The (111) surface of half-Heusler TiNiGe (F-43m) (no spin) was studied in r²SCAN, where its surface energy equals 2.10 J/m2.
The (11-22) facet of SnAl3KP4 (P3m1, No. 156) was studied in r²SCAN+rVV10 (remark: may be polar), where its surface energy equals 0.97 J/m2.
Within r²SCAN, the (10-10) facet of Al5ZnAs6 (P31m, No. 157) is found to have a surface energy of 0.74 J/m2.
Within r²SCAN, the (100) facet of Al4TeS8 (F-43m, No. 216) is found to have a surface energy of 0.12 J/m2.
The (0001) facet of Zn2AuCs (R3m, No. 160) was studied in r²SCAN, where its surface energy equals 0.28 J/m2.
Within r²SCAN+rVV10, the (301) facet of Tl2GeTe4 (Pnma, No. 62) (remark: perhaps lowered by a distortion) is found to have a surface energy of 0.33 J/m2.
Within r²SCAN, the (101) facet of AlNiSi (Ima2, No. 46) (spin-paired calculation) is found to have a surface energy of 1.36 J/m2.
Within r²SCAN, the (116) facet of VNaN2 (I-42d, No. 122) (remark: may be polar) is found to have a surface energy of 1.57 J/m2.
Within r²SCAN, the (100) facet of ZrSc3Se4 (Pm-3m, No. 221) is found to have a surface energy of 0.32 J/m2.
The (221) surface of SmBi3 (Pm-3m) was studied in r²SCAN+rVV10 (remark: perhaps lowered by a distortion), where its surface energy equals 0.56 J/m2.
Within r²SCAN, the (221) facet of TaNS (P213, No. 198) is found to have a surface energy of 1.16 J/m2.
The (001) facet of Y4Si3H4Br4F10 (P-1, No. 2) was studied in r²SCAN, where its surface energy equals 0.01 J/m2.